Computed values

## bare InP(110), surface In atom (bonded to 3 P, and to As of the adsorbate; 0.5 Å below the adsorbate-free surface's top heavy atom) beside intact adsorbed AsH3, coverage 0.68 per nm²
PBEsol ΔSCF on r2SCAN+rVV10 geometries results
remark: its lab check passed, but had no case like this; its calibration, in a metal, may not carry over
E_B(In 3d5/2) (adsorbate-free surface E_vac = 0, calibrated to one experimental line): 449.26 eV

## (101)-oriented α-cristobalite SiO2 with a single-silanol surface concentration of 4.9 × 10¹⁴ cm⁻², In atom (in C6H18ClInSbSi2; bonded to Cl and Sb, and to 2 O of the surface) of the adsorbed product of the step O-InCl2* + Sb(SiMe3)3 → O-InCl(Sb(SiMe3)2)* + SiMe3Cl (earlier: InCl3 monomer binds at O-H and loses Cl as HCl), coverage 0.61 × 10¹⁴ cm⁻²
r2SCAN ΔSCF on r2SCAN+rVV10 geometries results
remark: its lab check passed, but had no case like this; its calibration, in a metal, may not carry over; the product may have lower forms; less sure, as electrons probably drifted into a level that the hole pulls down
E_B(In 3d5/2) (adsorbate-free surface E_vac = 0, calibrated to one experimental line): 450.79 eV

## hydroxyl-terminated bixbyite In2O3(111) with 3.4 bridging OH groups per square nanometer, surface In atom (bonded to 5 O, and to O of the adsorbate; 1.4 Å below the adsorbate-free surface's top heavy atom; one of 2 alike) beside the adsorbed product of the step OH* + EtOH → OEt* + H2O, coverage 0.56 × 10¹⁴ cm⁻²
r2SCAN ΔSCF on r2SCAN+rVV10 geometries results
remark: its calibration, in a metal, may not carry over; the product may have lower forms
E_B(In 3d5/2) (adsorbate-free surface E_vac = 0, calibrated to one experimental line): 448.43 eV